Task: estimate the HSE06@PBE result for H2PbO2 (Cm).
Answer: calculated electronic band gap 3.39 eV

As measured, AlP (F-43m) has a microindentation hardness of 5.5 GPa and a Debye temperature of 687 K (300 K).
Q: What does PBEsol+D3 give for cubic AlP?
A: The Voigt-Reuss-Hill Poisson ratio ν<sub>VRH</sub> is 0.280, the hardness (Vickers, empirical estimate) is 6.812 GPa, the polycrystalline P-wave velocity is 7.899 km/s, the polycrystalline shear wave velocity is 4.367 km/s and the Debye temperature Θ<sub>D</sub> from the average sound velocity is 530.7 K.

Q: What does SevenNet-0 (machine-learned potential) give for LiGaTe<sub>2</sub> (No. 160)?
A: The mean atomic volume is 30.3 Å³ per atom.

Task: estimate the PBEsol result for AgRu<sub>3</sub> (No. 221).
Answer: calculated electronic band gap 0.00 eV